Calculated properties

With r2SCAN meta-GGA, we obtain for Al3SiCP2N (Cm) a total energy with respect to the Pm configuration with 62% unlike-atom pairs of 167.4 meV atom⁻¹. With DFT-LDA, we obtain for PbCd2ZnSe4 (P1) (remark: doubtful: it includes the strain energy of another functional's geometry) a total energy with respect to the Pm configuration with 62% unlike-atom pairs of -32.75 meV atom⁻¹.